With DFT-LDA, we obtain for V<sub>2</sub>Hf<sub>3</sub>N<sub>5</sub> (space group R-3m) a density of states within about 0.2 eV of the Fermi energy of 0.476 states/eV per atom. Calculations on NiRuGeSi (space group P2<sub>1</sub>/m) with GGA-PBE yield a crystallographic density D<sub>x</sub> of 7.855 g/cm^3, an average nearest-neighbor distance ⟨d<sub>NN</sub>⟩ of 2.388 Å, a unit-cell parameter a of 5.599 Å, a lattice constant b of 3.096 Å, a unit cell dimension c of 6.355 Å and an interaxial angle β in the conventional cell of 90.87 degrees. Calculations on AlPbAsSe (space group P4/mmm) with GGA-PBE yield a lowest zone-center optical phonon frequency (negative if imaginary) of -107.8 cm-1. Calculations on Mg<sub>5</sub>PbS<sub>3</sub>Se<sub>3</sub> (space group Cm) with DFT-LDA yield a volume per atom of 25.4 A^3/atom. Calculations on Cu2CoAl (space group P-3m1) with GGA-PBE yield a unit-cell parameter a of 2.630 Å, a unit cell dimension c of 8.371 Å, a crystallographic density D<sub>x</sub> of 7.052 g/cm^3, an average nearest-neighbor distance ⟨d<sub>NN</sub>⟩ of 2.575 Å, a shortest Co–X distance (X in the first shell) of 2.565 Å and a longest Co bond length in the first coordination shell of 2.630 Å. With r²SCAN, we obtain for Sn<sub>2</sub>In<sub>5</sub>Ag<sub>3</sub>Au<sub>2</sub> (space group Cm) a density of states within about 0.4 eV of the Fermi energy of 0.343 states/eV per atom. Calculations on MoTi<sub>3</sub>N<sub>2</sub> (space group Imm2) with GGA-PBE yield a volume per atom of 12.6 A^3/atom. Calculations on alpha-MoB2 (space group P6/mmm) with DFT-LDA yield a density of states within about 0.2 eV of the Fermi energy of 0.465 states/eV per atom and a mean carrier speed at the Fermi energy of 6.766 10⁵ m/s. Calculations on Mo3ReS6Se2 (space group P3m1) (+3% biaxial strain in the (0001) plane) with PBE+D3(BJ) (remark: doubtful) yield a density of states within about 0.4 eV of the Fermi energy of 0.294 states/eV per atom. Calculations on Zn2SiGeN4 (space group Pc) with r²SCAN yield a calculated min. direct gap of 3.245 eV. Calculations on CoPtCu (space group P3m1) with revPBE yield a density of states within about 0.2 eV of the Fermi energy of 0.907 states/eV per atom, a mean carrier speed at the Fermi energy of 3.757 10⁵ m/s, a spin polarization around the Fermi energy of -62.50 % and a largest atomic spin magnetic moment of 1.805 Bohr magnetons. Calculations on a sheet of GeSe with DFT-LDA yield a harmonic average of the effective mass of holes over crystal directions of 0.120 m0 and a mean 2D Young's modulus of 48.92 N/m.